DFT results

| crystal | space group | system | functional | result |
|---|---|---|---|---|
| AgCsF6Hf | P312, No. 149 | +2.25% shear strain between [1-100] and [11-20] | DFT-PBEsol | strain-induced change in total energy 0.147 meV per atom; shearing stress 0.099 GPa |
| zinc-blende SiGe | F-43m | +2% biaxial strain in the (110) plane | DFT-PBEsol | strain-induced change in total energy 9.551 meV per atom; mean in-plane stress σ_∥ (positive = tensile) 3.507 GPa |
| Cu2SSc2Te3 | C2, No. 5 | +0.5% biaxial strain in the (100) plane | DFT-r2SCAN | strain-induced change in total energy 0.335 meV per atom; mean in-plane stress σ_∥ (positive = tensile) 0.452 GPa |
| GeBi4Te7 | P-3m1 | -0.8% uniaxial strain along [11-20] | r2SCAN+rVV10 | strain-induced change in total energy 0.377 meV per atom; uniaxial normal stress (compression negative) -0.451 GPa |
| In2S3 | Imm2 | -1% uniaxial strain along [100] | DFT-PBEsol | strain-induced change in total energy 0.548 meV per atom; uniaxial normal stress (compression negative) -0.626 GPa |
| BrF2Na | P6_3/mmc, No. 194 | -1% uniaxial strain along [0001] | DFT-PBEsol | strain-induced change in total energy 0.305 meV per atom; uniaxial normal stress (compression negative) -0.527 GPa |
| Al2GaInN4 | R-3m, No. 166 | -3% uniaxial strain along [0001], other dimensions held | PET-OMAD-S+D3(BJ) (machine-learned potential) | strain-induced change in total energy 16.13 meV per atom; uniaxial normal stress (compression negative) -18.09 GPa |
| CSi7 | Pmm2, No. 25 | +2.4% uniaxial strain along [010] | DFT-r2SCAN | strain-induced change in total energy 6.046 meV per atom; uniaxial normal stress (compression negative) 4.510 GPa |
| 4H hexagonal Ag | - | -1% biaxial strain in the (0001) plane | PET-OMAD-S (machine-learned potential) | strain-induced change in total energy 2.285 meV per atom; mean in-plane stress σ_∥ (positive = tensile) -2.281 GPa |
| SSeTe2Zn4 | Cm, No. 8 | +3% uniaxial strain along [010] | DFT-r2SCAN | strain-induced change in total energy 4.935 meV per atom; uniaxial normal stress (compression negative) 2.090 GPa |
| InGa2P3 | I-4m2 | -1.2% biaxial strain in the (001) plane | PBEsol+D3 | strain-induced change in total energy 2.388 meV per atom; mean in-plane stress σ_∥ (positive = tensile) -1.462 GPa |
| ordered AlAs0.4P0.6 | R3m, No. 160 | -1.5% biaxial strain in the (0001) plane | r2SCAN+D4 | strain-induced change in total energy 5.880 meV per atom; mean in-plane stress σ_∥ (positive = tensile) -3.011 GPa |